Q: What does hybrid DFT (HSE06) give for the (10-10) surface of trigonal CoAg2Cu3 [P-3m1, #164] (6.9 Å film)?
A: The workfunction is 4.3 eV.

Q: What does HSE12 give for the (110) surface of D03 Ta3W (9.2 Å film)?
A: The workfunction is 5.0 eV.

Q: What does DFT (PBEsol) give for a film, in (100) orientation, of ScZr2Co (about 9 Å thick (on the ordered crystal's own axes), with Fe for the outermost Co)?
A: The workfunction is 3.5 eV.

Task: estimate the DFT (r2SCAN) result for the (110) surface of CdSn3Te4 [P4/mmm] (15.5 Å film).
Answer: workfunction 4.4 eV

Task: estimate the DFT (PBEsol) result for the (10-11) surface of rhombohedral Ta6Zn7 [R-3m, #166] (12.8 Å film).
Answer: workfunction 4.1 eV

Task: estimate the HISS result for the (100) surface of tetragonal Mg6CuZn [I4/mmm, #139] (11.0 Å film).
Answer: workfunction 3.9 eV

Q: What does DFT (r2SCAN) give for the (0001) surface of rhombohedral CoPt2Al4 [R-3m, #166] (13.5 Å film) (remark: doubtful)?
A: The workfunction is 4.3 eV.

Task: estimate the HSE12s result for the (110) surface of Mg4La5Al [P4/mmm] (8.2 Å film).
Answer: workfunction 3.2 eV

Q: What does DFT (PBEsol) give for a film, in (100) orientation, of CeCu2Si2 (about 8 Å thick, with Nd for the outermost Ce)?
A: The workfunction is 3.9 eV.

Q: What does DFT (r2SCAN) give for the (001) surface of PdAu2Sn2 [C2/c] (6.6 Å film)?
A: The workfunction is 4.3 eV.

Task: estimate the optPBE-vdW result for the (110) surface of cubic MnFeAl2 [Fm-3m, #225] (8.2 Å film).
Answer: workfunction 4.7 eV

Task: estimate the DFT (r2SCAN) result for the (11-20) surface of trigonal Hf2VCN2 [P3m1, #156] (4.7 Å film).
Answer: workfunction 3.2 eV

Q: What does optB88-vdW give for the (10-10) surface of hexagonal Nb2ZnAl3 [P63/mmc, #194] (4.4 Å film)?
A: The workfunction is 4.6 eV.

Task: estimate the DFT (PBEsol) result for the (110) surface of tetragonal CrPd4 [I4/m, #87] (12.9 Å film) (remark: not the ground state).
Answer: workfunction 4.7 eV

Task: estimate the DFT (r2SCAN) result for the (101) surface of tetragonal ordered Ti2Ge0.5Si0.5 [P4/mcc, #124] (9.6 Å film).
Answer: workfunction 3.6 eV

Q: What does DFT (PBEsol) give for the (101) surface of tetragonal MnFe2Al3 [P4/mmm, #123] (5.4 Å film)?
A: The workfunction is 4.3 eV.

Q: What does hybrid DFT (HSE06) give for the (101) surface of tetragonal ZrAu [P4/nmm, #129] (12.2 Å film)?
A: The workfunction is 4.5 eV.

Task: estimate the hybrid DFT (HSE06) result for the (001) surface of monoclinic ordered CaIrGa0.5Al0.5 [C2/c, #15] (8.3 Å film).
Answer: workfunction 3.5 eV

Task: estimate the hybrid DFT (HSE06) result for a substitutional As impurity at the Te site (As_Te) (site 3 of 3) in a sheet of HfZr2Se3Te3 (1 in 9) (remark: doubtful).
Answer: workfunction 5.6 eV

Q: What does DFT (PBEsol) give for the (110) surface of NbRu2Al [P4/mmm] (8.7 Å film)?
A: The workfunction is 4.6 eV.

Q: What does DFT (r2SCAN) give for the (110) surface of cubic TiPdNiAl [F-43m, #216] (8.5 Å film)?
A: The workfunction is 4.3 eV.

Task: estimate the DFT (LDA) result for the (0001) surface of rhombohedral Fe2O3 [R-3c, #167] (6.6 Å film).
Answer: workfunction 4.6 eV
In experiments on it, the work function is 5.4 eV (α, single crystal, (0001) face, polished and annealed).

Task: estimate the hybrid DFT (HSE06) result for the (110) surface of tetragonal SrPtAs [I41md, #109] (13.6 Å film).
Answer: workfunction 3.6 eV

Q: What does DFT (r2SCAN) give for a neutral S monovacancy (V_S) (site 3 of 6) in a sheet of ordered HfS1.5Se0.5 (36-atom cell)?
A: The workfunction is 4.8 eV.